DFT results

With PBEsol ΔSCF on r²SCAN+rVV10 geometries, we obtain for a Mg atom (in C5H5Mg; bonded to 5 C, and to 3 Pd of the surface) of reacted MgCp2 (split into C5H5Mg (on Pd) and C5H5 (on Pd)) on adsorbate-free Pd (111) facet (coverage 0.95 per nm²) (remark: not checked against measurements; other products may be lower) a core-level Mg 2p3/2 binding-energy shift (relative to Mg bonded to 10 C in gaseous MgCp2, after adding the adsorbate-free surface's work function) of -1.86 eV.